TaWCN (space group P3m1)
functional: WC
computed band gap: 0.00 eV

LiH3NBr (space group P21)
functional: HSE06
computed band gap: 5.73 eV

CSe2 (space group P42/mnm), at 2 GPa
functional: HSE06
computed band gap: 2.22 eV

lutetium titanium carbide LuTi3C3 (space group Cc)
functional: r²SCAN
computed band gap: 0.00 eV

Ga5N3O3 (space group Pmm2)
functional: evGW0@r2SCAN
computed band gap: 3.73 eV

silver bismuth gallium sulfide Ag2BiGaS4 (space group I-42m)
functional: r²SCAN
computed band gap: 0.83 eV

Ge2TiSnO6 (space group Fm-3m)
functional: HSEsol
computed band gap: 3.04 eV

Eu2Zn2GeSn (space group P-6m2)
functional: LDA+U
computed band gap: 0.00 eV